Calculated properties

pristine (110) facet of AlAs, reaction H2S(g) → SH* + H* (dissociative adsorption; SH goes to the Al atom and H to the As atom) at two bonded surface atoms (bare Al and bare As), 1.36 nm² cell by r2SCAN+rVV10 → saddle-point distance R(S···Al) of the bond formed in the reaction 2.32 angstrom, saddle-point distance R(H···As) of the bond formed in the reaction 1.71 angstrom, TS bond length of the scissile S-H bond 1.86 angstrom, lower limit of the transition-state imaginary vibrational frequency 775 1/cm